DFT results

Task: estimate the HSE06 result for Ni2PdS4 (Cmmm).
Answer: formation energy from the elements -0.19 eV/atom

Task: estimate the r2SCAN result for MnB4 (Pnnm).
Answer: N(E) within ~0.2 eV of EF 0.106 states/eV per atom, spin polarisation near the Fermi level -22.36 % and maximum spin magnetic moment on a single atom 0.692 μ_B

Q: What does HSE06 give for cubic Be2Zn (Fd-3m)?
A: The V/N is 10.0 A^3/atom.

Task: estimate the PBEsol on HSE06 bands with spin–orbit coupling result for wurtzite BeO (P63mc).
Answer: directionally averaged electron mobility at room temperature 453.5 cm2/V·s, basal-plane electron mobility at room temperature 445.6 cm2/V·s, μe,∥c (300 K) 469.3 cm2/V·s, electron mobility μe in the loading direction at room temperature 445.6 cm2/V·s and mean electron mobility transverse to the applied stress at room temperature 457.5 cm2/V·s

Q: What does PET-OMAD-S (machine-learned potential) give for HfOsIrAl (F-43m)?
A: The GH is 115.4 GPa, the Hill-averaged Young's modulus is 296.1 GPa, the single-crystal elastic constant C11 is 367.9 GPa, the single-crystal elastic constant C12 is 157.6 GPa, the single-crystal elastic constant C44 is 122.7 GPa and the Poisson's ratio νH in the Hill approximation is 0.283.

Q: What does GFN1-xTB (tight binding) give for tetragonal AgCu2I4 (P-42m) ((001) biaxial strain, ε = +2.4%) (remark: without LO-TO splitting)?
A: The highest phonon wavenumber at q = 0 (without LO–TO splitting) is 187 cm^-1.

Q: What does PBEsol give for tetragonal Hf4V3MoGa4 (I-42m)?
A: The formation energy from the elements is -0.39 eV/atom.

Task: estimate the PBEsol result for monoclinic RbTlCuAuI4 (C2) (+1% [100] uniaxial strain, lateral dimensions fixed).
Answer: lowest optical phonon frequency at Γ (imaginary shown as negative) 19.30 cm^-1

Task: estimate the PBEsol result for LiKPdH2 (I4mm).
Answer: N(E) within ~0.2 eV of EF 0.068 states/eV per atom

Task: estimate the BEEF-vdW result for CdIn2Se4 (I422).
Answer: formation energy from the elements -0.35 eV/atom

Task: estimate the MACE-MPA-0 (machine-learned potential) result for TaNb3C3 (R3m).
Answer: V/N 12.5 A^3/atom

Q: What does optB88-vdW give for monoclinic MoNbCN (P21/m) (lattice parameters set to TiNbCN values)?
A: The calculated electronic band gap is 0.00 eV.

Task: estimate the PET-MAD-S 1.6+D3(BJ) (machine-learned potential) result for HfZrRh2Sb2 (R3m).
Answer: bulk modulus B 144 GPa

Task: estimate the PBEsol result for CaNb2Pt2 (I4/mmm).
Answer: calculated electronic band gap 0.00 eV

Task: estimate the PET-OMat-S (machine-learned potential) result for tetragonal RuNi3Ge2 (P4mm).
Answer: formation energy from the elements -0.20 eV/atom

Q: What does r2SCAN give for Sr2Ag2AsPO8 (Amm2) (+2% uniaxial strain along [010])?
A: The static εr is 9.9.

Q: What does WC give for tetragonal CaLaNi (I4mm) (remark: doubtful: it includes the strain energy of another functional's geometry)?
A: The formation energy from the elements is -0.09 eV/atom.

Task: estimate the PET-OMAD-S (machine-learned potential) result for trigonal In3AlAs4 (P3m1) ((0001) biaxial strain, ε = +0.75%).
Answer: E(ε) − E(0) 1.078 meV atom⁻¹ and average in-plane normal stress (+ tensile, − compressive) 0.847 GPa

Q: What does r2SCAN give for 27R-SiC (R3m) (+0.8% biaxial strain in the (0001) plane)?
A: The lattice constant a is 3.103 Å, the c-axis length is 67.91 Å, the theoretical density is 3.176 g cm⁻³, the mean nearest-neighbor separation is 1.892 Å, the distance from silicon to the closest atom in its first coordination shell is 1.890 Å and the largest Si–ligand distance in the first coordination shell is 1.898 Å.
Measurements on unstrained SiC (27R, R3m) find a = 3.073, c = 67.86 Å and a density of 3.21 g/cm³.

Q: What does MACE-MPA-0 (machine-learned potential) give for Na2H4O2BrI (Pmm2)?
A: The bulk modulus B is 19 GPa.

Q: What does r2SCAN give for cubic Sn3Ge (Fm-3m) (remark: doubtful: the k-mesh, or the interpolation on it, may be too coarse)?
A: The N(E) within ~0.2 eV of EF is 0.494 states/eV per atom and the average band velocity magnitude at EF is 13.18 10⁵ m/s.

Task: estimate the PBEsol result for CuIn2 (Fm-3m) (remark: without LO-TO splitting).
Answer: highest phonon wavenumber at q = 0 (without LO–TO splitting) 159 cm^-1

Task: estimate the PET-MAD-S 1.6 (machine-learned potential) result for monoclinic K2SnZn2Te4 (C2/m).
Answer: bulk modulus B 20 GPa

Q: What does PBEsol give for rhombohedral SrAu2Ga (R-3m)?
A: The single-crystal elastic constant C13 is 38.08 GPa, the single-crystal elastic constant C33 is 72.85 GPa, the single-crystal elastic constant C44 is 19.35 GPa, the direction-averaged Drude plasma frequency is 6.315 eV, the basal-plane Drude plasma energy ħω_p is 7.420 eV and the (ρλ)_avg over directions is 11.88 10⁻¹⁶ Ω m².